Within PBE, the trigonal SrCd$_2$As$_2$ (10$\bar{1}$1) surface (space group No. 164) (3.4 Å thick film) (remark: doubtful: it includes the strain energy of another functional's geometry) is found to have a surface energy of 0.44 J/m².